Compound	Symmetry	System	Method	Remark	Result
hydroxylated m-ZrO2(-111) with 4.5 × 10¹⁴ bridging OH/cm²	-	bis(tert-butylimido)bis(dimethylamido)molybdenum adsorbed, simulation cell cross-section 1.33 nm²	transition-state theory on HSE06-D3(BJ)//r2SCAN+rVV10	not checked against measurements; includes a rearrangement of the surface	Arrhenius activation energy of molecular desorption (250 °C) 2.30 eV; log10 of the rate constant of molecular desorption in s⁻¹ (150 °C) -2.8; log10 of the rate constant of molecular desorption in s⁻¹ (250 °C) 2.4; log10 of the rate constant of molecular desorption in s⁻¹ (350 °C) 5.9; log10 of the rate constant of molecular desorption in s⁻¹ (450 °C) 8.5
thermal NiSi ALD on NiSi(111) (Ni/Si termination) with the amidinate precursor Ni(Me-amd)2 dosed before the co-reactant SiH2I2	-	doses: 10 Pa for 2 s then 100 Pa for 10 s, with 5 s purges, Me-amd: N,N'-dimethylacetamidinate	a mean-field microkinetic model on r2SCAN+rVV10//rev-vdW-DF2 (worse than guessing on published processes)	this model missed its lab check; growth from the precursor alone may be false; the precursor already loosens a ligand as it lands; the model has no sink for the precursor's carbon, so any that stays limits growth; some by-products' volatility is assumed; no growth of NiSi, with solid Si3N4 favoured; that may be false, as this functional puts deposition too far uphill; not yet steady	net Ni growth per cycle (100 °C) 0.021 atoms/nm²; net Si growth per cycle (100 °C) 0.038 atoms/nm²
Rh	Fm-3m, no. 225	free-standing (100) nanofilm (thickness 1.14 nm), 6 atomic planes, ordered array of 6.9 O adatoms per nm² on the upper surface	PBEsol on rescaled r2SCAN geometries	not checked against measurements	adsorption energy per O atom (against ½ O2, negative if bound, without zero-point energy) -2.07 eV
Al7BN8	Cm	Sn on B's site, an ordered alloy	HSE	the host's gap may be too narrow; this method missed its lab check	transition level above valence band (+1/-1) 3.76 eV; transition level below conduction band (+1/-1) 1.29 eV
intermetallic PdBi	P63/mmc, no. 194	r2SCAN lattice parameters and atomic positions	HSE	-	product ρλ of resistivity and mean free path (constant mean free path, along a) 9.74 ×10⁻¹⁶ Ω m²; product ρλ of resistivity and mean free path (constant mean free path, along c) 12.1 ×10⁻¹⁶ Ω m²; product ρλ of resistivity and mean free path (constant mean free path, from the conductivity's mean over directions) 10.4 ×10⁻¹⁶ Ω m²
InGaZnO4 (indium gallium zinc oxide)	P2/m, no. 10	vanadium on the Ga site, ordered cation arrangement, most stable geometry at each charge q	r²SCAN	the supercell may bias an open shell's anisotropy; not checked against measurements	slope of the formation energy with tensile biaxial strain in the (001) plane (charge 0) -13 meV/%; slope of the formation energy with tensile strain under uniaxial stress along [100] (charge 0) 3 meV/%
free-standing (110)-cut membrane of rutile-structured TiO2 (P42/mnm) comprising 4 cationic layers	-	2 added O per 38 Å² on each face, bound as peroxide, 2×1 supercell	one-shot HSE06 on r2SCAN+rVV10 orbitals and geometries	not checked against measurements; these methods wrongly put other TiO2 phases below rutile	energy relative to the bulk rutile (P42/mnm) phase and free O2 at 0 K 448.3 meV per cation
gas-phase dissociation Ti(OtBu)3 → Ti(OtBu)2 + OtBu	-	-	PBE0-D3(BJ)//ωB97X-D3(BJ)	not checked against measurements	bond dissociation energy at 0 K 4.62 eV
HNMe2 adsorbed on fluorinated bixbyite In2O3(111), with 3.4 bridging F per nm²	-	molecular adsorbate, areal density 0.56 nm⁻²	HSE06-D3//r2SCAN+rVV10	not checked against measurements	adsorption energy (negative if bound) -1.57 eV
bare Co(0001)	-	C atom (in CH3Al; bonded to 3 H and Al) of reacted AlMe2Cl (split into CH3Al (on Co), CH3 (on Co) and Cl (on Co)), coverage 1.19 per nm²	PBEsol ΔSCF on r2SCAN+rVV10 geometries	its lab check passed, but had no case like this; other products may be lower; the hole is probably overscreened in this small cell	core-level C 1s binding energy (from the Fermi level, calibrated to one measured line) 283.70 eV
H-terminated Si(001)-(2×1)	-	reaction H* + H* → H2(g) (recombinative desorption; both atoms leave one Ge atom) with both atoms from the first of two neighbouring top atoms that aren't dimerised (GeH-H and GeH-H), periodic surface cell, 2.36 nm²	r2SCAN+rVV10	not checked against measurements	reaction energy (to the separated products) 0.95 eV; reaction energy (to the adsorbed products, before desorption) 1.15 eV
the gas-phase dissociative electron attachment e⁻ + RhOCl → RhO + Cl⁻	-	-	CCSD(T)//ωB97X-D3(BJ)	not checked against measurements; some of this molecule's thresholds have a large triples correction	thermochemical threshold energy at 0 K -0.21 eV
the reaction CH2CHCHCH2* + O* → CH2CHCHCH* + OH* on Ru(10-11)	-	-	r2SCAN+rVV10//rev-vdW-DF2	the same calculation in rev-vdW-DF2 missed its lab check	activation barrier from the separately adsorbed reactants 1.45 eV
Pca2_1 HfO2 (111) slab in vacuum (5 cation layers)	-	c-axis polarization, per 45 Å² cell: 2 extra OH⁻ on the positive side, 2 extra H⁺ on the negative side	r2SCAN+rVV10	not checked against measurements	effective coordination number in cation layer 1 (counted from the polarization's positive face) 6.0; effective coordination number in cation layer 2 (counted from the polarization's positive face) 6.8; effective coordination number in cation layer 3 (counted from the polarization's positive face) 6.8; effective coordination number in cation layer 4 (counted from the polarization's positive face) 6.7; effective coordination number in cation layer 5 (counted from the polarization's positive face) 6.0
Q³ α-cristobalite SiO2(101) surface (4.9 SiOH nm⁻²)	-	band of the O-H stretch of OH bonded to Hf (the highest in wavenumber of 3 such; one mode per cell) at the reacting site before the step Hf-O-H* + SiCl4 → Hf-O-SiCl3* + HCl (earlier: HfCl4 binds at O-H and loses Cl as HCl, then H2O replaces the grafted group's Cl with OH, releasing HCl (three times)), supercell cross-section 1.6 nm²	GGA-PBEsol	not checked against measurements; rough, from few k-points	infrared intensity (per cell, summed over both in-plane directions) 78 km/mol
Si0.5Ge0.5(100)-(2×1), with one H on each dimer atom	-	etch step (*Ge)(*GeH)(*Si)SiH + H2O(g) → (*Ge)(*GeH)(*Si)Si(OH) + H2(g) (H2O replacing H), at a site where one Si atom starts bonded to H at 1.49, Si at 2.36, Ge at 2.40, Ge at 2.45 Å, 1.22 nm² cell	transition-state theory on ωB97M-V//r2SCAN+rVV10	r2SCAN+rVV10 missed its lab check on barriers; one random arrangement of the alloy	log10 of the rate of crossing the barrier in s⁻¹ (from the gas at 1 Torr, per free site, 25 °C) -22.0; log10 of the rate of crossing the barrier in s⁻¹ (from the gas at 1 Torr, per free site, 250 °C) -11.4; log10 of the rate of crossing the barrier in s⁻¹ (from the gas at 1 Torr, per free site, 600 °C) -5.6; log10 of the rate constant of crossing the barrier in s⁻¹ (from the adsorbed state, 25 °C) -16.3; log10 of the rate constant of crossing the barrier in s⁻¹ (from the adsorbed state, 250 °C) -4.3
water-solvated [Cu(CH3S)(H2O)2] complex	-	distorted T-shaped, singlet, ligand bound by 1 thiol S; ligand, in any protonation state: methanethiolate	ωB97M-V/SMD//B3LYP-D4 with no outer waters	-	Wiberg bond order from Cu to the ligand's thiol S 0.45; lowest Wiberg bond order from Cu to water 0.05; highest Wiberg bond order from Cu to water 0.14
gas-phase reaction AlMe2Cl + HF → AlMeFCl + CH4	-	-	transition-state theory on PBE0-D3(BJ)	not checked against measurements; the reactants first form a complex; the barrier from the reactants' complex may be much higher	log10 of the rate per molecule in s⁻¹ under 100 Pa of the co-reactant (200 °C) 5.5; log10 of the rate per molecule in s⁻¹ under 100 Pa of the co-reactant (300 °C) 5.1; log10 of the rate per molecule in s⁻¹ under 100 Pa of the co-reactant (400 °C) 4.8
H3PO4-promoted hydrolytic cleavage of the Si–N bond of Si(OSiH3)3-NHSiH3 (a cluster representing silicon oxynitride) in water	-	associative attack at 1 molar etchant, with 3 more water molecules included explicitly	ωB97M-V/C-PCM//B3LYP-D4	this method missed its lab check; the change with temperature is unreliable; ωB97M-V's Si-N barriers are far below those from measured etch rates	log10 of the Eyring rate per bond in s⁻¹ (80 °C, 1 mol/L of etchant) 1.1; log10 of the Eyring rate per bond in s⁻¹ (160 °C, 1 mol/L of etchant) 1.3
bare molybdenum(110)	-	reaction HexSH → C6H13S* + H* (by S-H scission; HexSH = hexanethiol), at a gas pressure of 10 Pa, in a 1.12 nm² simulation cell	transition-state theory on optB88-vdW//r2SCAN+rVV10	r2SCAN+rVV10 missed its lab check on sticking probabilities; an upper limit; no saddle was found	log10 of the net rate per site in s⁻¹, ignoring competing reactions (150 °C) 4.4; log10 of the net rate per site in s⁻¹, ignoring competing reactions (250 °C) 4.3; log10 of the net rate per site in s⁻¹, ignoring competing reactions (350 °C) 4.3; log10 of the net rate per site in s⁻¹, ignoring competing reactions (450 °C) 4.3
(0001) face of hexagonal-phase La2O3 after hydroxylation, with OH at an areal density of 10.0 nm⁻²	-	Hf atom (in C6H18HfN3; bonded to 3 N, and to 3 O of the surface) of the adsorbed product of the step O-H* + Hf(NMe2)4 → O-Hf(NMe2)3* + HNMe2, adsorption density 0.83 nm⁻²	r2SCAN+rVV10	one of several forms of this termination; the surface is metastable, as it has a lower form; the product may have lower forms	shortest bond length Hf-N 2.09 Å; longest bond length Hf-N 2.17 Å; shortest bond length Hf-O (to the surface) 2.00 Å; longest bond length Hf-O (to the surface) 2.41 Å; height above the adsorbate-free surface's top heavy atom 1.3 Å
a-In–Ga–Zn–O with cation ratio In:Ga:Zn = 1:3:6	-	O atom (neighbours Ga at 1.84 Å (which has 4 O), Ga at 1.87 Å (5 O), Zn at 1.92 Å (4 O)), pristine, quenched model 4, 1 eV broadening, energies calibrated against the measured ZnO peak	LAK with a full core hole on r2SCAN geometries	such values missed their lab check; a learned potential made the glass	onset of the O K-edge absorption (where the cross-section reaches 0.25 Mb) 532.65 eV; centroid of the O K-edge absorption (over 528 to 548 eV) 538.62 eV; peak energy of the O K-edge absorption (1st of 2 peaks) 537.3 eV; peak energy of the O K-edge absorption (2nd of 2 peaks) 542.1 eV
intermetallic SrNi4Sn2	I4/mcm, no. 140	r2SCAN lattice parameters and atomic positions	HSE06 + Boltzmann transport with a constant mean free path	the same calculation in r2SCAN missed its lab check	apparent carrier density from the size of the mean Hall coefficient at 295 K 7.69 ×10²² cm⁻³; Hall mobility at 295 K per nm of mean free path 0.554 cm²/(V s)
non-crystalline Si3N4 with 4.3 surface NH2 and 4.3 surface NH per square nanometer	-	reaction N-H* + LaCp3 → N-La(C5H5)2* + CpH (LaCp3 = tris(cyclopentadienyl)lanthanum), simulation cell cross-section 1.16 nm²	HSE06-D3(BJ)//r2SCAN+rVV10	not checked against measurements; its edge-sharing tetrahedra may be unusually reactive; one patch of a glass that a learned potential made; the slab has a lower form	reaction energy (from the separated reactants to the adsorbed products) -1.05 eV; reaction energy (from the separated reactants to the separated products) -0.50 eV; desorption energy of the gaseous product 0.55 eV
filled skutterudite Os4LaP12	-	r2SCAN lattice parameters and atomic positions	PBEsol + Boltzmann transport with a constant mean free path	the same calculation in r2SCAN missed its lab check	apparent carrier density from the size of the mean Hall coefficient at 295 K 0.687 ×10²² cm⁻³; Hall mobility at 295 K per nm of mean free path 2.09 cm²/(V s)
Pt(CH2CHCH2)(CH2CCH2) on Pt(111)	-	-	optB88-vdW//rev-vdW-DF2	the same calculation in rev-vdW-DF2 missed its lab check	formation energy (against Pt(s), CH4(g) and H2(g)) 4.77 eV
TaC (tantalum carbide)	Fm-3m, no. 225	Li diffusion by exchange with a vacancy, Ta sublattice, paired with V_Ta, rich limits at the elemental references or the onset of spontaneous vacancy formation, other compounds not considered	r²SCAN	this method missed its lab check; the lowest pair isn't fully relaxed; may not be converged with the cell's size; diffusion in real samples may be far faster	activation energy of diffusion with equilibrium vacancies (Ta-rich) 7.51 eV; activation energy of diffusion with equilibrium vacancies (C-rich) 6.88 eV
HfZrO4 (hafnium zirconium oxide)	Pc, no. 7	Si on the Hf site (Si_Hf), polar orthorhombic phase, Hf and Zr in alternate (001) planes, charge +1, spin 1/2, about C1 symmetry, nucleus: O with 1 Si at 1.62 Å, 1 Zr at 2.33 Å and 1 Hf at 2.35 Å, 2.95 Å from the atom with the most spin	PBEsol on HSE06 geometries	-	isotropic ¹⁷O hyperfine coupling a -2.51 MHz; axial ¹⁷O hyperfine coupling b (A∥ = a + 2b) -3.19 MHz; quadrupole coupling eQVzz/h of ¹⁷O -3.74 MHz; net spin on the atom (in its Voronoi cell) 0.019 electrons
NiAl(110) with 4.3 F per nm² on its terrace	-	etch step *NiF + *F → NiF2(g) (the Ni is an adatom, and takes F from the terrace), 0.92 nm² cell	RPBE//r2SCAN+rVV10	not checked against measurements; the open-shell product is less sure	reaction energy (to the separated products) 2.50 eV; desorption energy of the gaseous product 2.62 eV; desorption energy of the gaseous product (from its lowest adsorbed form found) 2.49 eV
intermetallic Sr3In4Pb	Cmcm, no. 63	r²SCAN geometry, a < b < c setting	r2SCAN + spin-orbit coupling	-	ballistic conductance per area (across the (111) plane) 0.112 ×10¹⁵ S/m²
bare AlN(10-10)	-	surface Al atom (bonded to 3 N, and to C of the adsorbate; 0.1 Å above the adsorbate-free surface's top heavy atom) beside intact adsorbed GaMe3, coverage 1.08 per nm²	r2SCAN+rVV10	partly dissociated, with a bond stretched by over 18%; at best metastable, as a reacted form is lower	shortest bond length Al-N 1.82 Å; longest bond length Al-N 1.93 Å; bond length Al-C (to the adsorbate) 2.06 Å
ferroelectric Pca21-phase HfO2 with uncompensated V_O (1.56% of O sites)	-	(001) film at +2% biaxial strain, Hf32O63 cell, uniform polarization reversal with oxygen crossing the cation planes, through Pbcm	r2SCAN+rVV10	not checked against measurements	switching barrier 156.8 meV per formula unit; energy of the reversed state relative to the start, with the dopants left in place -0.1 meV per formula unit; spontaneous polarization (half the charge switched along c) 69.7 μC/cm²